Computed values

compound	symmetry	theory	non-dissociative CO adsorption energy with the RPBE functional [eV]
(0001)-oriented Nb6Zn7 surface	R-3m	RPBE	-2.06
(110)-oriented filled β-manganese Mo3Co2N surface	-	RPBE	-1.97